Calculations on the (20-25) surface of Mg2Ni3Si [R-3m] (no spin) with DFT (r2SCAN) yield an E_vac − EF of 3.94 eV.